Simulation summary

Task: estimate the LAK on r²SCAN geometries result for an O atom (bonded to 2 In and 2 Zn at 2.00 to 2.18 Å) in low-density amorphous InGaZnO₄ (5.24 g/cm³) (defect-free quenched configuration #8) (remark: such values missed their lab check; a learned potential made the glass).
Answer: ¹⁷O NMR quadrupolar coupling parameter C_Q -2.28 MHz